{"compound": "tetragonal TaMoN", "space_group": "P4/nmm", "system": "substitutional B impurity at the N site (BN), 1/8 substitution", "method": "r²SCAN", "N(E) within ~0.4 eV of EF [states/eV per atom]": 0.270}
{"compound": "hexagonal Mg2Ni3P", "space_group": "P63/mmc", "system": "(10-10) face, thickness t = 12.7 Å", "method": "BEEF-vdW", "N(E) within ~0.2 eV of EF [states/eV per atom]": 0.590}